WTiTa2O8 [Cm], on the lattice of WTiV2O8; r2SCAN; mean nearest-neighbour (NN) spacing: 1.884 Å; Ta-site bond distance averaged over the first neighbor shell: 2.017 Å
tetragonal Al₅CoPt₄ [No. 123], shear strain of +1.5% between the [001] and [100] directions; PBEsol; mean nearest-neighbour (NN) spacing: 2.586 Å; shortest Pt nearest-neighbour distance: 2.616 Å; maximum first-shell bond length around platinum: 3.083 Å
C14H8Se2 [P21/c], +2% biaxial strain in the (100) plane, other dimensions held; r2SCAN+D3(BJ); mean nearest-neighbour (NN) spacing: 1.226 Å; shortest Se nearest-neighbour distance: 1.881 Å; maximum first-shell bond length around selenium: 1.887 Å
tetragonal In₃Sc₄N₇ [No. 139], (001) biaxial strain, ε_∥ = +1%, ε_⊥ = 0; r2SCAN; mean nearest-neighbour (NN) spacing: 2.251 Å; shortest Sc nearest-neighbour distance: 2.209 Å; maximum first-shell bond length around scandium: 2.311 Å
tetragonal Lu₂GeTe [No. 122], at the lattice parameters of In₂GeTe; r2SCAN; mean nearest-neighbour (NN) spacing: 2.707 Å; average of the 4 shortest interatomic distances from the Lu site: 2.778 Å
K4NiPdS4 [C2/m], -3.6% biaxial strain in the (001) plane, other dimensions held; HSE06; mean nearest-neighbour (NN) spacing: 2.608 Å; shortest Pd nearest-neighbour distance: 2.353 Å; maximum first-shell bond length around palladium: 2.353 Å
orthorhombic Al₂In₂PAs₃ [No. 35], (001) biaxial strain, ε_∥ = +3%, ε_⊥ = 0; HSE06; mean nearest-neighbour (NN) spacing: 2.521 Å; shortest In nearest-neighbour distance: 2.611 Å; maximum first-shell bond length around indium: 2.660 Å
cubic RuTlRbF₆ [No. 216], at the lattice parameters of KTlRuF₆; r2SCAN; mean nearest-neighbour (NN) spacing: 2.162 Å; average of the 12 shortest interatomic distances from the Rb site: 2.975 Å
monoclinic NiAgI₄ [No. 5], shear strain of +3% between the [010] and [100] directions; PBEsol; mean nearest-neighbour (NN) spacing: 2.510 Å; shortest Ni nearest-neighbour distance: 2.459 Å; maximum first-shell bond length around nickel: 2.474 Å
rhombohedral TaLi₇O₆ [No. 146], shear strain of +1.5% between the [0001] and [112̄0] directions; HSE06; mean nearest-neighbour (NN) spacing: 1.915 Å; shortest Li nearest-neighbour distance: 1.852 Å; maximum first-shell bond length around lithium: 2.073 Å
UCoGa5 [P4/mmm], +1.5% biaxial strain in the (001) plane, other dimensions held; r2SCAN; mean nearest-neighbour (NN) spacing: 2.618 Å; shortest Co nearest-neighbour distance: 2.486 Å; maximum first-shell bond length around cobalt: 2.486 Å
demicheleite-(Br) (bismuth sulfobromide), (010) biaxial strain, ε_∥ = +3.6%, ε_⊥ = 0; r2SCAN+D3(BJ); mean nearest-neighbour (NN) spacing: 2.740 Å; shortest Bi nearest-neighbour distance: 2.599 Å; maximum first-shell bond length around bismuth: 3.022 Å